Task: estimate the HSE06 ΔSCF on r2SCAN+rVV10 geometries result for a C atom (in CH3; bonded to 3 H, and to Si of the surface) of reacted GaMe3 (split into C2H6Ga (on Si) and CH3 (on Si)) on (2×2) adatom and rest-atom reconstruction of bare Si(111) (adsorption density 0.65 nm⁻²) (remark: its lab check passed, but had no case like this; the real surface's full reconstruction is left out; other products may be lower).
Answer: core-level C 1s binding energy (from the vacuum level of the adsorbate-free surface, calibrated to one measured line) 288.87 eV

Q: What does BEEF-vdW on rescaled rev-vdW-DF2 geometries give for subsurface interstitial H under the Mo/Si-terminated tetragonal MoSi2(110) surface (1.9 H atoms/nm², most stable site up to 2.15 Å deep) (remark: the same calculation in rev-vdW-DF2 missed its lab check on pure metals)?
A: The absorption energy (H taken from gaseous ½ H2, negative if exothermic) is 1.05 eV and the energy relative to H on the surface is 1.17 eV.

Task: estimate the PBEsol ΔSCF on r2SCAN+rVV10 geometries result for a surface O atom (bonded to 3 Hf, and to O of the adsorbate; 0.7 Å below the adsorbate-free surface's top heavy atom) beside adsorbed atomic O on clean (-111) face of HfO2 in the monoclinic phase (adsorption density 0.76 nm⁻²) (remark: its lab check passed, but had no case like this; less sure, as electrons probably drifted into a level that the hole pulls down).
Answer: core-level O 1s binding energy (from the vacuum level of the adsorbate-free surface, calibrated to one measured line) 538.02 eV and core-level O 1s binding-energy shift (relative to the substrate's own line) 2.37 eV

Task: estimate the r2SCAN result for vacancy-assisted cobalt migration in RuSi [Pm-3m] (on the Si sublattice, in a pair with one Si vacancy) (remark: not checked against measurements; a structure wasn't relaxed in its final electronic state; may not be converged with the cell's size).
Answer: solute-vacancy binding energy (positive if they attract) -0.24 eV

Q: What does PBEsol give for H diffusion along the coincidence interface of Ru(0001) with O-terminated α-quartz SiO2(0001) (matched at 13:4 surface cells, rotated by 13.9°, SiO2 strained by -0.9% and -0.9%) (remark: the same calculation in r2SCAN missed its lab check; an idealized interface; metastable, as the host can rebuild around the defect; some host atoms leave their sites in the lowest form)?
A: The energy of the interstitial H above the most stable state of H there is 0.00 eV.

Task: estimate the RPBE result for Co diffusion along the (10-13)[1-210] symmetric tilt grain boundary in hcp Ru (remark: the same calculation in r2SCAN missed its lab check).
Answer: migration barrier of the pair of substitutional Co and a vacancy on Ru sites (along [1-210]) 1.05 eV, migration barrier of the pair of substitutional Co and a vacancy on Ru sites (along [30-3-2]) 2.56 eV, migration barrier of the Co interstitial or interstitialcy (along [1-210]) 1.91 eV and migration barrier of the Co interstitial or interstitialcy (along [30-3-2]) 2.85 eV

Q: What does RPBE//rev-vdW-DF2 give for the elementary step *SiH3CH2CHCH2 → *SiH2CH2CHCH2 + *H on the Ni/Si-terminated (010) facet of NiSi in the cell setting with b < a < c?
A: The activation barrier from the adsorbed reactant is 0.14 eV and the energy of the transition state relative to the gas-phase reactant is -1.24 eV.

Q: What does r2SCAN give for an O atom (bonded to 3 Ga and 1 Zn; 2.94 Å from the defect) at an O vacancy (charge +2; the missing O was bonded to 2 Ga and 1 Zn; nearest metals Ga at 2.3 Å, Zn at 2.4 Å, Ga at 2.6 Å, Ga at 3.5 Å and Ga at 3.6 Å) in amorphous In-Ga-Zn-O (In:Ga:Zn = 1:4:1) (remark: not checked against measurements; a learned potential made the glass; without the cell's charged background, about 0.2 eV higher per unit of positive charge; with the core hole its sign may differ)?
A: The initial-state O 1s binding-energy shift (relative to its element's mean in the defect-free film) is 0.22 eV and the initial-state O 1s binding-energy shift (relative to the same atom without the defect) is 0.30 eV.

Q: What does PBEsol give for the band of the S-H stretch of SH bonded to Zn (one mode per cell) at the reacting site before the step S-H* + HfCl4 → S-HfCl3* + HCl on H2S-covered zinc-blende ZnS(110) (one molecule per topmost Zn, degree of dissociation into SH and H equal to 1/3) (lateral cell size 1.2 nm²)?
A: The harmonic wavenumber is 2581 cm-1.

Task: estimate the LAK on r2SCAN geometries result for a Zn atom (neighbours O at 1.90, 1.98 and 2.03 Å; H at 1.67 Å; nearest metal Ga at 2.98 Å; 1.67 Å from the defect) at an O vacancy holding one H (charge 0; as H on metal; the missing O was bonded to 1 Ga and 3 Zn; nearest metals Zn at 1.8 Å, Zn at 1.9 Å, Ga at 1.9 Å, Ga at 2.9 Å and Zn at 3.0 Å) in amorphous Ga-Zn mixed oxide with a molar Ga-to-Zn ratio of 1:1 (remark: not checked against measurements; a learned potential made the glass; it may ionize in a larger cell; the isotropic part lacks core polarization; this form is never the stable one in HSE06).
Answer: isotropic ⁶⁷Zn hyperfine coupling 9.5 MHz, principal ⁶⁷Zn hyperfine value (smallest in size) 5.7 MHz, principal ⁶⁷Zn hyperfine value (middle in size) 7.7 MHz and principal ⁶⁷Zn hyperfine value (largest in size) 15.0 MHz

Task: estimate the r2SCAN+rVV10 result for a near-interfacial O_i defect in the a-Al2O3/single-layer MoS2 heterostructure (0.2 Å into the monolayer MoS2 from interface 1, bonded to 1 S at charge 0, bonded to 1 Al + 1 S at charge -2, Fermi level at the VBM of monolayer MoS2, against O2 molecules) (remark: one site in one model; includes a wider rearrangement of the stack; not converged with the cell's size; not checked against measurements).
Answer: formation energy (charge -1) 1.21 eV and formation energy (charge -2) 3.06 eV

Q: What does ωB97X-D3(BJ) give for the product complex for the gas-phase ligand-exchange reaction HfHF3 + SiH4 → HfH2F2 + SiH3F (multiplicity = 1)?
A: The entropy at 298 K and 1 bar relative to the separated reactants is -121.1 J/(mol K) and the total Hirshfeld charge on the first reactant's atoms is -0.09 e.

Task: estimate the r2SCAN-D4/SMD//B3LYP-D4 result for the aqueous cleavage of the Si-O bond of SiF3-OSiH3 (a cluster model of SiO2) by water (no further explicit waters, etchant at 1 mol/L, associative path) (remark: this method missed its lab check; the change with temperature is unreliable).
Answer: log10 of the Eyring rate per bond in s⁻¹ (80 °C, in pure water) -3.1 and log10 of the Eyring rate per bond in s⁻¹ (160 °C, in pure water) -1.0

Task: estimate the result of a mean-field microkinetic model on r2SCAN+rVV10//rev-vdW-DF2 (worse than guessing on published processes) for thermal Pt ALD on Pt(111) with [Pt(CH3)2(cod)] as precursor and O3 as co-reactant (doses: 10 Pa for 2 s then 100 Pa for 10 s, with 5 s purges, cod: 1,5-cyclooctadiene) (remark: this model missed its lab check; depends on steps whose barriers are unknown; the precursor already loosens a ligand as it lands; the model has no sink for the precursor's carbon, so any that stays limits growth; saturation is unsure, as dense layers rebuild the surface; self-limited growth).
Answer: net Pt growth per cycle (200 °C) 2.0 atoms/nm², net Pt growth per cycle (300 °C) 2.5 atoms/nm² and net Pt growth per cycle (400 °C) 2.6 atoms/nm²

Q: What does DD-PBE0 on HSE06 geometries give for substitutional selenium on the oxygen site in β-Ga2O3 (charge +3, spin 1/2, on the O site with 3 Ga at a mean 1.91 Å, about C1 symmetry, nucleus: O with 1 Se at 1.78 Å and 2 Ga at 1.96 to 2.21 Å, 1.78 Å from the atom with the most spin) (remark: this charge is never the stable one)?
A: The isotropic ¹⁷O hyperfine coupling a is -10.8 MHz, the axial ¹⁷O hyperfine coupling b (A∥ = a + 2b) is -15.1 MHz, the quadrupole coupling eQVzz/h of ¹⁷O is -9.84 MHz and the net spin on the atom (in its Voronoi cell) is 0.074 electrons.

Q: What does HSE06 at r2SCAN's lattice give for substitutional boron on the indium site neighboring an interstitial hydrogen atom in zinc-blende InP (C3v-symmetric defect, net charge -1) (remark: the defect has a further local mode, which wasn't calculated)?
A: The bond length B-H (at the defect, 64-site cell, one k-point) is 1.212 Å.